First-principles data

| formula | symmetry | case | theory | remark | result |
|---|---|---|---|---|---|
| tetragonal Ga₂TeS₂ | I4₁md | - | DFT-r2SCAN | - | rms displacement of S along one axis at 0 K 5.2 pm; rms displacement of S along one axis at room temperature 11.1 pm; rms displacement of Ga along one axis at 0 K 4.6 pm; rms displacement of Ga along one axis at room temperature 11.5 pm; rms displacement of Te along one axis at 0 K 4.6 pm; rms displacement of Te along one axis at room temperature 13.7 pm |
| tetragonal Fe₆GeSi | P4/mmm | - | DFT-r2SCAN | - | dω/dP of the highest-frequency phonon 3.9 cm-1/GPa; Grüneisen parameter of the highest-frequency mode 1.68; elastic bulk modulus 147 GPa |
| tetragonal CrFeTeO₆ | P4₂nm | - | r2SCAN+U | - | rms displacement of Fe along c at 298 K 0.054 Å; rms displacement of Fe perpendicular to c at 298 K 0.064 Å; rms displacement of Cr along c at 298 K 0.049 Å; rms displacement of Cr perpendicular to c at 298 K 0.055 Å; rms displacement of Te along c at 298 K 0.044 Å; rms displacement of Te perpendicular to c at 298 K 0.049 Å |
| BeSiAsP | I212121 | at 300 K | DFT-r2SCAN | - | frequency ω at which the normalized cumulative κL reaches 50% 80 1/cm; frequency ω at which the normalized cumulative κL reaches 90% 175 1/cm |
| Tl3TaSe4 | I-43m | - | r2SCAN+rVV10 and r2SCAN | - | average longitudinal optical (LO) phonon energy 13 meV |
| trigonal GaMgAgF₆ | P3̄1c | - | DFT-HSE06 | - | high-frequency dielectric constant 2.11; real part of the refractive index 1.45; birefringence 0.010; sub-bandgap reflectance 0.034; high-frequency polarizability α∞ 7.78 Å³ per formula unit |
| hexagonal AlNiGd₃S₇ | P6₃ | - | r2SCAN and HSE06 | - | highest electromechanical coupling k² in the thickness-shear mode 3.5 %; maximum effective transverse piezoelectric coefficient e31,f 0.44 C/m2; energy-harvesting figure of merit FOM_max 1.5 GPa |
| 1:2 ordered perovskite Nb₂CaBa₃O₉ | - | p-type conduction | HSE06 + SOC | - | Seebeck coefficient at 900 K and a carrier concentration of 1e+18 cm⁻³ 844 μV/K; Seebeck coefficient at 900 K and a carrier concentration of 1e+19 cm⁻³ 645 μV/K; Seebeck coefficient at 900 K and a carrier concentration of 1e+20 cm⁻³ 447 μV/K; Seebeck coefficient at 900 K and a carrier concentration of 1e+21 cm⁻³ 248 μV/K |
| rhombohedral LuRbSe₂ | R3̄m | - | r2SCAN+rVV10 and r2SCAN | - | conduction-band Fröhlich electron–phonon coupling constant 1.84; electron polaron binding energy Ep 44 meV; polaron-renormalized electron effective mass 0.71 mₑ; hole Fröhlich coupling constant 2.00; stabilisation energy of the hole polaron 48 meV; m* (hole polaron) 0.93 mₑ |
| alpha-AlBaF₅ | - | - | DFT-r2SCAN | - | average on-site force constant of Ba 102 N/m; average on-site force constant of Al 397 N/m; average on-site force constant of F 136 N/m |
| pyrochlore Sn₂Tm₂O₇ | - | - | DFT-r2SCAN | - | average longitudinal optical (LO) phonon energy 58 meV |
| orthorhombic ZnNdCsTe₃ | Cmcm | - | r2SCAN+rVV10 | without LO-TO splitting | highest optical phonon frequency at Γ 185 1/cm |
| rhombohedral RhInSr₃O₆ | R3̄c | n-type carriers | r2SCAN + SOC | - | Seebeck coefficient at room temperature and a carrier concentration of 1e+18 cm⁻³ -390 μV/K; Seebeck coefficient at room temperature and a carrier concentration of 1e+19 cm⁻³ -201 μV/K; Seebeck coefficient at room temperature and a carrier concentration of 1e+20 cm⁻³ -63 μV/K; Seebeck coefficient at room temperature and a carrier concentration of 1e+21 cm⁻³ 6 μV/K |
| cubic Be₃ZnTe₄ | P4̄3m | - | DFT-r2SCAN | - | orientation-averaged linear CTE (1000 K) 10.5 ppm/°C; orientation-averaged linear CTE (1300 K) 10.6 ppm/°C |
| tetragonal Co₂LaB₂ | I4/mmm | - | DFT-r2SCAN | - | phonon cutoff energy 80 meV |
| rhombohedral RhF₃ | R3̄c | - | r2SCAN + SOC | The undoped crystal's own electrons and holes change the coefficient by 10 μV/K or more up to 10¹⁸ per cm³ at 900 K, and the second set's often at heavier doping and lower temperature too. Those values hang on the gap, and on giving electrons and holes the same relaxation time. r2SCAN usually makes a gap too narrow. HSE06 gives these bands a gap of 3.12 eV | σa/τ (undoped, 900 K) 0.0048 ×10¹⁸ per Ω m s; ratio of c-axis electrical conductivity to relaxation time at 900 K without doping 0.0048 ×10¹⁸ per Ω m s |
| orthorhombic InBa | Cmcm | - | DFT-r2SCAN | - | temperature coefficient of resistivity at room temperature 0.34 % per K; electrical resistivity at 77 K 15 μΩ·cm; resistivity of a 8 nm nanowire along the most favorable of the three axes at room temperature 110 μΩ·cm; current-weighted carrier mean free path ℓ (300 K) 11 nm; Drude scattering time τ at room temperature 18 fs; electron thermal conductivity ke at room temperature (WF law) 11 W m⁻¹ K⁻¹ |
| monoclinic MgBi₂S₄ | C2/m | - | DFT-r2SCAN | - | E_hull 0.0 meV per atom; cohesion energy 3.37 eV per atom; D_calc 5.55 g/cm3; E_form (SOC) -0.700 eV per atom |
| WMo2Se6 | P3m1 | holes | HSE06 + SOC | - | Seebeck coefficient at room temperature and a carrier concentration of 1e+18 cm⁻³ 416 μV/K; Seebeck coefficient at room temperature and a carrier concentration of 1e+19 cm⁻³ 220 μV/K; Seebeck coefficient at room temperature and a carrier concentration of 1e+20 cm⁻³ 73 μV/K; Seebeck coefficient at room temperature and a carrier concentration of 1e+21 cm⁻³ 37 μV/K |
| orthorhombic CdSrGe | Pnma | p-type conduction | r2SCAN + SOC | The undoped crystal's own electrons and holes change the coefficient by 10 μV/K or more up to 10²⁰ per cm³ at 300 K, up to 10²⁰ at 600 K and up to 10²¹ at 900 K, and the second set's often at heavier doping and lower temperature too. Those values, of which some even have their sign reversed, hang on the overlap, and on giving electrons and holes the same relaxation time. r2SCAN can close a real gap. HSE06 gives these bands no gap | Seebeck coefficient at 900 K and a carrier concentration of 1e+18 cm⁻³ -35 μV/K; Seebeck coefficient at 900 K and a carrier concentration of 1e+19 cm⁻³ -33 μV/K; Seebeck coefficient at 900 K and a carrier concentration of 1e+20 cm⁻³ -17 μV/K; Seebeck coefficient at 900 K and a carrier concentration of 1e+21 cm⁻³ 54 μV/K |
| SrB2S4 | Cccm | at 300 K | DFT-r2SCAN | - | median group velocity vg of the heat carriers in the most thermally resistive direction 2.2 km s⁻¹; median heat-carrier lifetime in the least thermally conductive direction 16 ps |
| monoclinic ScAsO₃ | C2/c | - | DFT-r2SCAN | - | single-axis rms displacement u_rms (Sc, 0 K) 0.043 Å; single-axis rms displacement u_rms (As, 0 K) 0.039 Å; single-axis rms displacement u_rms (O, 0 K) 0.057 Å |
| rhombohedral Cr₃AlZn₂Se₈ | R3̄m | - | DFT-r2SCAN | - | average on-site force constant of Zn 90 N/m; average on-site force constant of Al 119 N/m; average on-site force constant of Cr 175 N/m; average on-site force constant of Se 139 N/m |
| triclinic In₂MnF₆ | P1̄ | - | r2SCAN+U | - | average on-site force constant of Mn 156 N/m; average on-site force constant of In 195 N/m; average on-site force constant of F 89 N/m |